DFT results

r2SCAN with HSE06 band edges run on β-BaHf(PO₄)₂, N(O), site 6i at 0.18 0.82 0.33 (remark: The perfect crystal gains by a distortion that a defect or a carrier set off in another calculation, so it is probably unstable at 0 K, and these numbers are for the undistorted form) finished: (+1/0) level relative to the valence band maximum = 1.45 eV, (+1/0) level's depth below the conduction band minimum = 4.81 eV, (0/-1) level relative to the valence band maximum = 2.49 eV, (0/-1) level's depth below the conduction band minimum = 3.77 eV
DD-RSH-CAM run on 15R-silicon carbide [R3m, #160], Si(C), site 3a at 0 0 0.05 finished: (+1/0) level relative to the valence band maximum = 0.55 eV, (+1/0) level's depth below the conduction band minimum = 2.53 eV
HSE06 hybrid DFT run on baddeleyite (zirconia), Mg(Zr)–Si(Zr) (remark: some electrons of Mg_Zr–Si_Zr(-3) may be the host's own) finished: (-2/-3) level relative to the valence band maximum = 5.05 eV, (-2/-3) level's depth below the conduction band minimum = 0.16 eV
HSE06 hybrid DFT run on alpha-quartz germanium dioxide [P3₁21, #152], N(O)–v(O) (remark: N_O–v_O(+1) has rearranged away from the named sites; N_O–v_O(0) has rearranged away from the named sites) finished: (+1/0) level relative to the valence band maximum = 3.39 eV, (+1/0) level's depth below the conduction band minimum = 2.08 eV
HSE06 hybrid DFT run on rhombohedral Tl₃SbS₃ [R3m, #160], v(S) (remark: further charges may be stable) finished: (+2/+1) level relative to the valence band maximum = 0.88 eV, (+2/+1) level's depth below the conduction band minimum = 1.05 eV, (+1/0) level relative to the valence band maximum = 1.04 eV, (+1/0) level's depth below the conduction band minimum = 0.89 eV
HSE06 hybrid DFT run on orthorhombic ZnPt₃O₆ [Cmmm, #65], v(Zn) (remark: further charges may be stable) finished: (0/-1) level relative to the valence band maximum = 0.05 eV, (0/-1) level's depth below the conduction band minimum = 1.18 eV, (-1/-2) level relative to the valence band maximum = 0.19 eV, (-1/-2) level's depth below the conduction band minimum = 1.04 eV
r2SCAN with HSE06 band edges run on trigonal cesium scandium molybdate (CsScMo₂O₈) [P3̄m1, #164], F(O), site 2d at 1/3 2/3 0.06 (remark: further charges may be stable) finished: (+1/0) level relative to the valence band maximum = 3.97 eV, (+1/0) level's depth below the conduction band minimum = 1.23 eV
HSE06 hybrid DFT run on Sr6SnO8 [Fm-3m], Mn on Sn's site (remark: further charges may be stable) finished: (+2/0) level relative to the valence band maximum = 0.03 eV, (+2/0) level's depth below the conduction band minimum = 3.93 eV
r2SCAN+rVV10 with HSE06 band edges run on Cu2HgSiTe2Se2 [C2], Mg on Cu's site finished: (+1/0) level relative to the valence band maximum = 0.83 eV, (+1/0) level's depth below the conduction band minimum = 0.01 eV
DD-RSH-CAM run on orthorhombic Cs₂Te₂ [Pbam, #55], Sb(Te) finished: (+1/0) level relative to the valence band maximum = 0.27 eV, (+1/0) level's depth below the conduction band minimum = 2.15 eV, (0/-1) level relative to the valence band maximum = 1.15 eV, (0/-1) level's depth below the conduction band minimum = 1.27 eV
HSE06 hybrid DFT run on hexagonal yttrium fluoride (YF₃) [P6₃/m, #176], Fᵢ finished: (+1/0) level relative to the valence band maximum = 1.06 eV, (+1/0) level's depth below the conduction band minimum = 9.37 eV, (0/-1) level relative to the valence band maximum = 4.18 eV, (0/-1) level's depth below the conduction band minimum = 6.25 eV
r2SCAN+rVV10 with HSE06 band edges run on triclinic Te₂O₃F₂ [P1̄, #2], Al(Te), site 2i at 0.12 0.4 0.22 (remark: further charges may be stable) finished: (0/-1) level relative to the valence band maximum = 1.38 eV, (0/-1) level's depth below the conduction band minimum = 3.28 eV
HSE06 hybrid DFT run on rhombohedral La₂MgGeO₆ [R3̄, #148], Hᵢ finished: (+1/-1) level relative to the valence band maximum = 4.11 eV, (+1/-1) level's depth below the conduction band minimum = 1.88 eV
HSE06 hybrid DFT run on two-layer pseudowollastonite (CaSiO3) [C2/c], C on O's site, site 8f at 0.11 0.31 0.75 (remark: further charges may be stable) finished: (0/-1) level relative to the valence band maximum = 4.12 eV, (0/-1) level's depth below the conduction band minimum = 2.42 eV, (-1/-2) level relative to the valence band maximum = 4.59 eV, (-1/-2) level's depth below the conduction band minimum = 1.95 eV
r2SCAN with HSE06 band edges run on rhombohedral Ga₃O₃(PO₄) [R3m, #160], gallium-site vanadium finished: (+2/+1) level relative to the valence band maximum = 1.67 eV, (+2/+1) level's depth below the conduction band minimum = 3.76 eV, (+1/0) level relative to the valence band maximum = 3.11 eV, (+1/0) level's depth below the conduction band minimum = 2.33 eV
r2SCAN with HSE06 band edges run on hexagonal Ca₃Ge₄ [P6₃/m, #176], Sb(Ge), site 12i at 0.09 0.35 0.1 finished: (+1/0) level relative to the valence band maximum = 0.69 eV, (+1/0) level's depth below the conduction band minimum = 0.01 eV